Calculated properties

Compound & Case & Method & Remark & Core-level C 1s binding energy (from the vacuum level of the adsorbate-free surface, calibrated to one measured line) [eV] \\
\hline
low-cristobalite SiO$_2$ (101) facet terminated by single silanols at 4.9/nm² & C atom (in a molecule with no bond to the surface; bonded to 3 H and C; one of 2 alike) of intact adsorbed SiMe3(NEt2), coverage 0.61 per nm² & PBEsol ΔSCF on r2SCAN+rVV10 geometries & its lab check passed, but had no case like this & 290.19 \\